- PtCaSr in P2₁/c: r²SCAN, for the best-conducting or the mean polarisation (remark: above a zero of ε1 at 2.78 eV that is too damped to count) lowest plasmon energy for the electric field along the most conductive direction or averaged over directions 8.25 eV